Calculations on tetragonal Nb3Ni4 (I4/mmm) with GGA-PBEsol yield a V/N of 13.5 Å³ per atom.
Calculations on LaInS3 (Cmc21) with r²SCAN yield an electron effective mass m* of 0.46 m₀.